Crystal; Symmetry; Case; Functional; Lattice constant a [Å]; Lattice constant b [Å]; Lattice constant c [Å]; Mean distance from the doped site to its 12 nearest neighbours [Å]; Change in volume per atom [%]
monoclinic STO (SrTiO3); #6; substitutional Ca on the Sr site, sublattice concentration 1/6; GGA-PBE; 3.923; 3.896; 4.023; 2.796; -0.171